First-principles data

HSE06 gives Ta3O7F in Cmmm a calculated band gap of 3.0 eV.
strained cells' stresses (r2SCAN) predicts that monoclinic scandium indium sulfide (Sc₃InS₆) in C2/c (temperature: 900, bands: hse06, carriers: holes, doping: 19) has a longitudinal modulus, as AMSET was given it of 103 GPa.